First-principles data

* amorphous Sb33Ag11S39Te17: r2SCAN+rVV10 (remark: a learned potential made the glass) density 5.071 g cm⁻³, Young's modulus 22.9 GPa, average bond length d_avg 2.645 Å, ΔE_f -0.120 eV/atom
* non-crystalline 70.9Nb₂O₅–29.1TiO₂ (mol%): r2SCAN with HSE06's shift (remark: a learned potential made the glass) calculated Tauc optical gap 4.04 eV